Simulation summary

tetragonal K₂NbO₆Sb (P4/mmm), at 10 GPa by revPBE -> calculated direct band gap 0.988 eV
alpha-gallium sesquioxide by HSE06@PBE -> calculated direct band gap 4.223 eV [measured: smallest direct gap = 5.3 eV (α (corundum))]
orthorhombic Cl₄CoLi₂ (Cmmm), -4.5% (001) biaxial strain by PBE (remark: doubtful) -> conduction-band effective mass 6.99 m_e
γ-gallium monoselenide (R3m) by PBE+D3(BJ) -> second-order elastic constant C33 35.05 GPa, second-order elastic constant C44 10.31 GPa
InAlPSb (Pmm2), -3% uniaxial strain along [001], other dimensions held by LDA (remark: without LO-TO splitting) -> top zone-centre optical mode 391 cm-1
monoclinic AlAs₄In₃ (Cc) by PBE -> energy per atom referenced to the Cm-ordered phase with 42% unlike pairs 0.051 meV per atom
trigonal CoCs₂F₆Li (P3̄m1) by r2SCAN -> net spin moment 0.4 μB per atom
monoclinic AlN₆Sc₄Y (Cm) by PBEsol -> ΔE_f -1.8 eV atom⁻¹